First-principles data

Ti₃Fe₄Si [No. 123] was studied in DFT-r2SCAN, where its magnetic moment equals 0.00 Bohr magnetons per atom.